Experimentally, SnO (P4/nmm) has an ionisation energy of 4.65 eV (film, p-type, measured in air, photoelectron spectroscopy in air). When a 2D slab of orthorhombic SnO (Pmn21) (2 layers) is calculated with DFT-LDA, the ionization potential is 5.40 eV. We ran SevenNet-0 (machine-learned potential) on cubic ordered Zn0.5Cd0.5Al2O4 (F-43m) and found that its shear modulus (Hill average) is 67.36 GPa, its Young's modulus (Hill average) is 179.8 GPa, its highest zone-centre vibration of the computed cell is 820.0 cm⁻¹, its energy of mixing from CdAl2O4 and ZnAl2O4 in the Fd-3m structure is 13.57 meV/atom, its Poisson's ratio (Hill average) is 0.335 and its longitudinal speed of sound in a polycrystal is 7.557 km/s. When trigonal TaGe2 (P3212) is calculated with rev-vdW-DF2, the density of states within about 0.4 eV of the Fermi level is 0.319 states/eV per atom. When the (110) surface of TiWNi2 (P4/mmm) (5.6 Å film) is calculated with GGA-PBE, the density of states within about 0.2 eV of the Fermi level is 1.103 states/eV per atom, the spin polarisation near the Fermi level is 1.24 % and the largest spin moment on one atom is 0.561 μB. We ran DFT-LDA on In substituting for Sn (In(Sn)) in trigonal ordered Sn0.125Ge0.875 (P3m1) (1 in 4) (remark: doubtful) and found that its net spin moment of the cell is 0.129 μB and its largest spin moment on one atom is 0.023 μB. When In substituting for Ge in W2MoGeSi5 (P1) (1 in 4) is calculated with GGA-PBE (remark: doubtful: it includes the strain energy of another functional's geometry), the substitution energy is 1.60 eV. We ran GGA-PBE on neutral antisite As on the In sublattice (As(In)) (site 2 of 3) in tetragonal In6AlAs7 (I-4m2) (28-atom cell, from the pure elements) (remark: doubtful: it includes the strain energy of another functional's geometry) and found that its formation energy is 1.57 eV. When hexagonal HfMoPb2S4 (P-6m2) is calculated with GGA-PBEsol, the lattice constant a is 3.347 Å and the lattice constant c is 18.14 Å. When tetragonal Ca2AuAgSb4 (P-4m2) is calculated with PW91, the density of states within about 0.4 eV of the Fermi level is 0.486 states/eV per atom. When a neutral interstitial O atom (O(i)) in beta-Si3N4 (28-atom cell, N-rich) is calculated with GGA-PBEsol, the formation energy is 1.42 eV. When orthorhombic IrPtGe2 (Pmn21) is calculated with MACE-MPA-0 (machine-learned potential), the volume is 16.3 Å³ per atom. When rhombohedral RbYS2(11-20) surface (R-3m) (8.2 Å film) is calculated with LAK (remark: doubtful: it includes the strain energy of another functional's geometry), the surface energy is 0.69 J/m².